Simulation summary

At the hybrid DFT (HSE06) level, the Ti2Al3 (110) surface (space group P4/m, No. 83) (4.4 Å film) shows a near-Fermi-level density of states (DOS, window half-width ≈ 0.2 eV) of 0.542 states/eV per atom.

At the DFT (r2SCAN) level, a neutral vacant P site (site 3 of 4) in Au4InP10 (space group R3m, No. 160) (30-atom cell) shows a near-Fermi-level density of states (DOS, window half-width ≈ 0.4 eV) of 0.243 states/eV per atom.

According to r2SCAN+D3(BJ)-ATM, a 2D slab of LaTlI has an ionization energy of 4.13 eV.

At the DFT-PBEsol level, the Fe2Sn13 (001) surface (space group P-1, No. 2) (15.7 Å film) shows a specific surface energy of 0.67 J m-2.

According to DFT-PBEsol, the CuAl4 (10-11) surface (space group R-3m, No. 166) (12.1 Å film) has a computed bandgap energy of 0.00 eV.

At the DFT-PBEsol level, CuAg3Cd2I8 (space group C2, No. 5) shows a formation energy from the elements of -0.52 eV/atom.

According to DFT-PBEsol, the ordered K0.5Li0.5Br (010) surface (space group Cmcm, No. 63) (21.7 Å film) has an ionization energy of 6.65 eV.

According to DFT (r2SCAN), Nb3GaC2 (space group P6_3/mmc, No. 194) has an a of 3.121 Å and a lattice parameter c of 18.97 Å.

At the DFT-PBEsol level, the VPd11 (010) surface (space group Cmmm, No. 65) (5.8 Å film) shows a workfunction of 5.04 eV.

According to HISS, the half-Heusler LiGaSi (110) surface (22.6 Å film) has an ionization energy of 4.37 eV.

According to DFT-PBEsol, MnNiZn4Cd2 (space group P4/mmm, No. 123) has a density ρ of 8.592 g/cm3, an average distance from each atom to its closest neighbor of 2.705 Å, an a of 5.490 Å, a lattice parameter c of 3.847 Å, an average distance d_avg from Zn to the 12 nearest atoms of 2.737 Å and an average distance d_avg from Cd to the 12 nearest atoms of 2.737 Å.

At the DFT-PBEsol level, Li replacing Ir in A15 Mo3Ir (1 in 8) shows a near-Fermi-level density of states (DOS, window half-width ≈ 0.4 eV) of 0.988 states/eV per atom.